First-principles data

Compound & Space group & Method & Result \\
\hline
InGaSe2 & R3m & PBE+D3(BJ) & elastic modulus C13 12.71 GPa; elastic modulus C33 35.70 GPa; elastic modulus C44 10.49 GPa \\
MoSeTe & R3m & PBE+D3(BJ) & elastic modulus C13 21.11 GPa; elastic modulus C33 61.48 GPa; elastic modulus C44 23.91 GPa; Poisson's ratio (Hill) 0.217 \\
ordered Ta0.5Nb0.5Ru & P4/mmm & PBEsol & elastic modulus C13 195.7 GPa; elastic modulus C33 350.9 GPa; elastic modulus C44 79.20 GPa; Poisson's ratio (Hill) 0.345; polycrystalline longitudinal sound velocity 5.412 km s⁻¹; polycrystalline transverse sound velocity 2.635 km s⁻¹ \\